Compound  Space group  System  Method  Remark  Base-10 logarithm of the permeability in atoms per meter per second at 100 °C  Base-10 logarithm of the permeability in atoms per meter per second at 400 °C  Base-10 logarithm of the permeability in atoms per meter per second at 800 °C
MoSi2 (molybdenum disilicide)  I4/mmm  F_i diffusion, in the fastest direction, within the (001) plane, under 1 bar of F2, as if the solution stayed dilute and no compound formed  RPBE + harmonic transition-state theory on rescaled r2SCAN geometries and vibrations  not checked against measurements  -25.0  -5.7  3.3
TaSi2 (tantalum disilicide)  P6_222  S_i diffusion, at rest S takes a site of Si and pushes that atom out, in the fastest direction, along [001], under 1 bar of S2, as if the solution stayed dilute and no compound formed  r2SCAN + harmonic transition-state theory  not checked against measurements; one saddle of the network is mostly a move of host atoms, with an assumed prefactor; reaching this path from the most stable site may cost more  -56.0  -23.5  -8.4